clean (0001) surface of cobalt, reaction MoO2Cl2 → MoOCl2* + O* at a full inhibitor layer of butylphosphonic acid (bound by BuPO3H2 → PC4H10O3* + ½ H2; 5.4 per nm²), 1.47 nm² of surface per supercell; r²SCAN+rVV10 (remark: an unconfirmed saddle; the inhibitors move aside, over an unknown barrier); Mo–O distance between the reacting atoms in the transition state: 2.53 Å; Mo–Co distance between the reacting atoms in the transition state: 2.88 Å; O–Co distance between the reacting atoms in the transition state: 1.98 Å
amorphous Al2O3 with 7.2×10¹⁴ OH/cm², reaction MoCl5 → MoCl4* + Cl* at a full inhibitor layer of FC6H4NH2 (bound by FC6H4NH2 + OH* → C6H5NF* + H2O; 3.6 per nm²), 1.11 nm² of surface per supercell; r²SCAN+rVV10 (remark: an unconfirmed saddle; one patch of a glass that a learned potential made; the slab has a lower form); Mo–O distance between the reacting atoms in the transition state: 2.14 Å; Cl–Al distance between the reacting atoms in the transition state: 2.83 Å; Mo–Cl distance between the reacting atoms in the transition state: 2.54 Å; O–Al distance between the reacting atoms in the transition state: 1.85 Å
amorphous SiO2 with 4.1×10¹⁴ OH/cm², reaction Mo(MeCp)(CO)2(NO) → Mo(MeCp)(CO)(NO)* + CO (Mo(MeCp)(CO)2(NO) = dicarbonyl(methylcyclopentadienyl)(nitrosyl)molybdenum) at a full inhibitor layer of (dimethylamino)trimethylsilane (bound by SiMe3(NMe2) + H* → SiC3H9* + C2H7N; 2.8 per nm²), less one molecule per cell,, 1.45 nm² of surface per supercell; r²SCAN+rVV10 (remark: an unconfirmed saddle; one patch of a glass that a learned potential made; the slab has a lower form); Mo–O distance between the reacting atoms in the transition state: 2.53 Å; Mo–C distance between the reacting atoms in the transition state: 2.96 Å